Simulation summary

[r2SCAN+rVV10] Ba2Sb2O2Se3 [C2/m], 121Sb Mössbauer spectrum: Sb IS vs. InSb = -5.39 mm/s, Mössbauer quadrupole coupling of antimony = 10.45 mm/s, Vzz at the Sb nucleus = -23.8 ×10²¹ V/m², (Vxx − Vyy)/Vzz at the Sb site = 0.02
[r2SCAN+rVV10] Ba4La3SrTe8 [R-3m]: volume per atom = 38 Å^3/atom
[r2SCAN+rVV10] HfSrTe3 [C2/m]: Vzz at the Hf nucleus = -4.89 ×10²¹ V/m², (Vxx − Vyy)/Vzz at the Hf site = 0.64, Hf quadrupolar coupling magnitude = 399 MHz, highest nuclear quadrupole resonance frequency of hafnium = 81.7 MHz
[r2SCAN+U] NH5FeP3O10 [C2/c]: average Bader volume of N = 15.2 Å3, average Bader volume of H = 2.6 Å3, average Bader volume of Fe = 7.4 Å3, average Bader volume of P = 2.9 Å3, average Bader volume of O = 16.6 Å3